F5Sb [C2/c, monoclinic] by r²SCAN+rVV10 => gap slope with pressure -25.6 meV/GPa, theoretical gap slope with log volume 0.49 eV, theoretical least direct gap slope with log volume 0.57 eV, hydrostatic bulk modulus 19.0 GPa
GdI6Sb [C2, monoclinic] by r²SCAN+rVV10 => hole density of states mass 2.6 m_e, effective density of valence states at 300 K 1e+20 per cm³, distance to the next valence band of its spin 0.31 eV, distance to the valence top of the other spin 0.02 eV
Zn5Al2 [P4/mbm] by r2SCAN => bulk modulus 76 GPa
In3MgZr5 [P6_3/mcm, hexagonal] by r2SCAN => mean interband ε2 from 800 to 2500 nm 26
CInScZr2 [P4/mmm, tetragonal] by r2SCAN => nearest neighbours (Sc–C) 2.26 Å, nearest neighbours (Zr–C) 2.29 Å, nearest neighbours (Zr–In) 3.22 Å
Au2YZn [Fm-3m, cubic] by r2SCAN => theoretical band gap with spin-orbit coupling 0.00 eV
Br2HgV [P2/c, monoclinic] by r²SCAN+U+rVV10 => electron effective mass 0.38 m_e
Ga9Mn2Y3 [Immm, orthorhombic] by r2SCAN => mean Bader charge (Y) 1.58 e, mean Bader charge (Mn) 0.21 e, mean Bader charge (Ga) -0.57 e
orthorhombic perovskite F3KMn [Pnma, orthorhombic] by HSE06 => theoretical least direct gap 5.33 eV
ZnAu2SiTe4 [I-42m] by r²SCAN+rVV10 => permittivity at 633 nm (ε1) 11, permittivity at 633 nm (ε2) 6.2
KH2PO4 [P21] by r2SCAN => electrons per atom (filled shells, K 3p) 6.0, band centre from the valence band top (filled shells, K 3p) -10.64 eV, electrons per atom (filled shells, H 1s) 0.4, band centre from the valence band top (filled shells, H 1s) -7.39 eV, electrons per atom (filled shells, P 3p) 1.1, band centre from the valence band top (filled shells, P 3p) -4.92 eV
CsHI4 [P-1, triclinic] by r²SCAN+rVV10 => nearest neighbours (H–I) 1.67 Å, nearest neighbours (I–I) 2.95 Å, nearest neighbours (Cs–I) 3.80 Å
SeSnY2 [R-3m, rhombohedral] by r²SCAN+rVV10 => absorption of a small sphere in water (400 to 700 nm) 17 μm²/μm³, absorption of a small sphere in water (700 to 1350 nm) 8.0 μm²/μm³
TlCrPuO6 [P-31c] by r²SCAN+U => other spins edge below the valence band top 1.11 eV, other spins edge above the conduction band bottom 0.67 eV
B2CaO5Sr [Pbca, orthorhombic] by r²SCAN shifted to the HSE06 gap => refractive index at 589 nm (along a) 1.67, refractive index at 589 nm (along b) 1.68, refractive index at 589 nm (along c) 1.64
AlC4Sc8 [I4/m, tetragonal] by r2SCAN => nearest neighbours (Sc–C) 2.27 Å, nearest neighbours (Sc–Al) 3.23 Å
Cu3Se4Zr [Amm2, orthorhombic] by r2SCAN => formation energy -0.64 eV/atom
Br6RbVY [P-31c, trigonal] by HSE06 => theoretical band gap 4.06 eV
Ir2Rh3V4 [C2/m, monoclinic] by r2SCAN => magnetic moment 0.00 μB/atom
Li2Na2NpO4 [C2/m, monoclinic] by r2SCAN => hole mass (at 4° from the normal to the bc plane) 39 m_e, hole mass (along b) 42 m_e
MnMoO6Sr2 [P1, triclinic] by r²SCAN+U => gap slope with pressure -18.3 meV/GPa, theoretical gap slope with log volume 2.45 eV, theoretical least direct gap slope with log volume 2.03 eV, log moment slope with log volume 0.25, hydrostatic bulk modulus 134 GPa
Cs2O12PaTe3 [R-3m, rhombohedral] by r2SCAN => electrons per atom (filled shells, Te 5s) 0.8, band centre from the Fermi level (filled shells, Te 5s) -11.06 eV, electrons per atom (filled shells, Te 5p) 1.2, band centre from the Fermi level (filled shells, Te 5p) -7.78 eV, electrons per atom (filled shells, O 2p) 4.8, band centre from the Fermi level (filled shells, O 2p) -4.56 eV
BaPd3Te2 [C2/m, monoclinic] by r2SCAN => states at Fermi level with spin-orbit coupling 0.48 per eV per atom
C15H16O4S [P-1, triclinic] by r²SCAN+rVV10 => nearest neighbours (C–H) 1.08 Å, nearest neighbours (C–O) 1.35 Å, nearest neighbours (C–C) 1.38 Å, nearest neighbours (O–S) 1.43 Å
Sr2In3Sn3 [Pmmm] by r2SCAN => width of hyperbolic range 0.00 eV, mean interband ε2 from 800 to 2500 nm 45
La2N5TaTi [Cmc2_1, orthorhombic] by r2SCAN => density 7.72 g/cm³
Al2MgSr [Cmcm, orthorhombic] by r2SCAN => formation energy -0.15 eV/atom
Br8PuZn2 [C2/m, monoclinic] by r²SCAN+rVV10 shifted to the HSE06 gap => refractive index at 589 nm (along b) 1.79, refractive index at 589 nm (at 29° from c) 1.79, refractive index at 589 nm (at 32° from a) 2.18
Zr2RhAu [Amm2] by r2SCAN => mean Bader charge (Zr) 1.67 e, mean Bader charge (Rh) -1.59 e, mean Bader charge (Au) -1.75 e
BaBiO5V [P-1, triclinic] by r2SCAN => elastic constant (C44) 27.6 GPa, elastic constant (C55) 27.7 GPa, elastic constant (C66) 30.7 GPa, elastic constant (C14) 0.1 GPa, elastic constant (C15) 10.1 GPa, elastic constant (C16) -5.8 GPa
Sr2CuAuSb2 [P-6m2] by HSE06 => theoretical band gap 0.20 eV
Bi2NiCrO6 [P21/c] by r²SCAN+U => quadrupole coupling size (Ni) 3.77 MHz, highest NQR line (Ni) 1.89 MHz, field gradient Vzz (Cr) -0.65 ×10²¹ V/m², field gradient's asymmetry (Cr) 0.74, quadrupole coupling size (Cr) 2.36 MHz, highest NQR line (Cr) 1.29 MHz